monoclinic Pd3Se4 in C2/m by r2SCAN+D3(BJ) -> formation energy -0.32 eV/atom
orthorhombic Cd2GeAs4 in Pnma by SCAN+rVV10 (remark: doubtful: it includes the strain energy of another functional's geometry) -> formation energy -0.09 eV/atom
tetragonal AgIn2Sn2 in I4mm, neutral indium antisite on the silver site (InAg), calculated in a cell of 25 atoms by DFT (r2SCAN) -> mean outward shift of the defect site's first shell of neighbours 0.076 Å, largest shift of a host atom 0.180 Å
tetragonal Co4Zn in I4/m, (1 1 0) slab, 7.8 Å thin film by hybrid DFT (HSE06) (remark: doubtful: the run may have ended in a false, metastable or unconverged electronic or spin state) -> work function 3.71 eV
rhombohedral In3Te in R-3m, neutral carbon in an interstitial position (C_i), pure-element reservoirs, 28-atom supercell by DFT (r2SCAN) -> formation energy 2.75 eV
HfCo2Ga5 in I4/mmm, (100) surface, 9.8 Å film by DFT (PBEsol) -> work function 4.53 eV
cubic BaNbO3, cesium-on-barium substitution (CsBa), 1 out of 8 by optPBE-vdW -> density of states within about 0.4 eV of the Fermi level 0.275 states/eV per atom
tetragonal VCr8 in I4/mmm by DFT (PBEsol) -> formation energy -0.04 eV/atom